First-principles data

Rh$_{3}$Ru$_{4}$ (P6$_{3}$/m)
functional: r²SCAN
near-Fermi-level density of states (DOS, window half-width ≈ 0.4 eV): 0.985 states/eV per atom

Ni5Cu2Au2 (Immm)
functional: WC
near-Fermi-level density of states (DOS, window half-width ≈ 0.4 eV): 1.381 states/eV per atom
spin polarization near the Fermi level: -42.89 %
largest on-site spin moment: 0.399 μ_B

ordered Ta$_{0.75}$Nb$_{0.25}$Co$_{2}$ (P$\bar{4}$m2)
functional: GGA-PBEsol
near-Fermi-level density of states (DOS, window half-width ≈ 0.4 eV): 1.430 states/eV per atom
spin polarization near the Fermi level: -7.03 %
largest on-site spin moment: 0.233 μ_B

Ta3W3B4 (C2)
functional: GGA-PBEsol
near-Fermi-level density of states (DOS, window half-width ≈ 0.4 eV): 0.326 states/eV per atom